We ran r2SCAN+rVV10 on potassium thioantimonite [P2₁3] and found that its magnetic moment per atom is 0.0 μB/atom.
When V₅Al₂C₃ [R-3m] is calculated with r2SCAN, from the Fermi surface, the mean plasma energy ħω_p is 3.45 eV.
When CaMg₃Zn [P2₁/m] is calculated with r2SCAN, the incompressibility is 36 GPa.
When Sr2YNbO6 [P21/c] is calculated with MPB, on r2SCAN with the gap of HSE06, the short-wavelength limit of anomalous group-velocity dispersion in a waveguide is 634 nm.
We ran HSE06 on Cu2HgSiTe2S2 [C2] and found that its theoretical E_g (direct) is 1.08 eV, its theoretical E_g (with SOC) is 1.01 eV, its ρ is 5.94 g/cc and its energy above the lowest-energy combination of other phases is 74 meV/atom.
We ran HSE06 on apatite-type Sr₅(PO₄)₃F and found that its theoretical E_g (direct) is 7.15 eV.
When MgHgTe2 [R3m] is calculated with Boltzmann equation in r2SCAN, the relative coherence contribution to the lattice thermal conductivity at 300 K (BTE, r2SCAN) is 3.98 %, the ratio of largest to smallest principal lattice thermal conductivity at 300 K from the phonon Boltzmann equation at the r²SCAN level is 1.53, the κ_lat along the lowest-conductivity axis (T = 300 K, BTE, r²SCAN) is 1.32 W m-1 K-1, the r2SCAN Boltzmann-equation mean phonon linewidth relative to frequency at 300 K is 5.35 % and the average lattice thermal conductivity at 300 K (r2SCAN) is 1.78 W m-1 K-1.
We ran r2SCAN on Ti2Ni3Cu3 [Pmm2] (spin-orbit: if heavy) and found that its phonon-limited resistivity at 300 K along the most conductive direction (r2SCAN, with any spin-orbit correction) is 14.65 micro-ohm cm, its resistivity anisotropy ρ_max/ρ_min (r2SCAN, with any spin-orbit correction) is 1.90, its electrical resistivity due to phonon scattering at 77 K in the Ziman approximation, using r2SCAN with any correction for spin-orbit interaction is 2.42 micro-ohm cm, its temperature coefficient of the phonon-limited resistivity at 300 K is 0.375 % per K, its Drude momentum relaxation time of electrons at 300 K in r2SCAN, with any spin-orbit coupling correction included is 19.6 fs and its r²SCAN intraband plasma frequency with spin-orbit coupling correction, if any is 3.62 eV.
When RbMg4P3 [P4/mmm] is calculated with r2SCAN+rVV10, the incompressibility is 34 GPa.
When Ge₅As₂Te₈ [P-3m1] is calculated with r2SCAN+rVV10, the width of the energy window where the principal components of Re ε differ in sign is 0.00 eV, the chroma C* is 2, the CIE 1976 lightness (L*) is 91, the redness (a*) is -1, the b* is -1 and the integrated solar absorptance A_sol of an optically flat surface is 23 %.
We ran r2SCAN's bands fitted to HSE06's (with spin-orbit coupling) on defect chalcopyrite cadmium indium telluride [I-4] and found that its electronic band gap used (HSE06 hybrid functional, spin-orbit effects included) is 1.44 eV.
When SrGaP(011) surface [Pnma] is calculated with r2SCAN, the surface energy γ is 0.8 J/m^2.